Calculated properties

formula	system	functional	remark	energy relative to the antipolar Pbca film [meV per formula unit]
tetragonal (P42/nmc) ZrO2 with Si on 6.25% of the cation sites	clamped to the polar phase's (111) plane at -3% biaxial strain, in its own lowest orientation, one quasi-random Zr30Si2O64 cell	PBEsol	the same calculation in r2SCAN+rVV10 missed its lab check; the tetragonal cell is distorted, and is tetragonal only on average	-85.0
tetragonal (P42/nmc) HfO2 with Al on 6.25% of the cation sites and compensating vacancies on 1.56% of the O sites	clamped to the polar phase's (111) plane at -3% biaxial strain, in its own lowest orientation, one quasi-random Hf30Al2O63 cell	LDA	the same calculation in r2SCAN+rVV10 missed its lab check; the tetragonal cell is distorted, and is tetragonal only on average	-33.6
Al-doped, O-deficient tetragonal ZrO2 (P42/nmc) with Al on 6.25% of cation sites and compensating vacancies on 1.56% of O sites	-2% biaxial strain relative to the polar phase's (111) plane, lowest-energy orientation for this phase, one Zr30Al2O63 SQS cell	LDA	the same calculation in r2SCAN+rVV10 missed its lab check	-33.0